First-principles data

At the transition-state theory on rev-vdW-DF2//r²SCAN+rVV10 (no better than guessing on published processes) level, the initial uptake of tetrakis(ethylmethylamido)hafnium with no inhibitor on bare Cu(111) versus amorphous InGaZnO4 with 6.9 OH per nm² (precursor at 10 Pa) (remark: this method missed its lab check on sticking probabilities; first steps on ideal surfaces, not a film's selectivity; one patch of a glass that a learned potential made; the slab has a lower form; this approach missed its lab check on selectivity; uptake on Cu(111) may be too high; uptake on InGaZnO4 may be too high) shows a log10 of the uptake rate ratio of Cu(111) to InGaZnO<sub>4</sub> at 150 °C of 0.0, a log10 of the uptake rate ratio of Cu(111) to InGaZnO<sub>4</sub> at 250 °C of -0.4 and a log10 of the uptake rate ratio of Cu(111) to InGaZnO<sub>4</sub> at 350 °C of -1.5.